DFT results

formula  case  functional  remark  mean number of cations bound to N  avg. bond length (N) [Å]  mean N Bader charge [e]  mean number of cations bound to NH  mean bond length of NH [Å]  mean Bader charge of NH [e]
unsupported (111) nanosheet comprising 6 cationic layers of orthorhombic Pca21-Hf0.5Zr0.5O2  polar axis c, Hf and Zr in alternate planes, with 1 × (OH⁻ added on the positive face and H⁺ added on the negative face), doped with 2 N for O and 1 O vacancy per 45 Å² cell, dopants in the outermost cation layer at the polarization's positive face  r2SCAN+rVV10  not checked against measurements; includes a lasting rearrangement of the host  4  2.140  -1.68  3  2.26  -1.23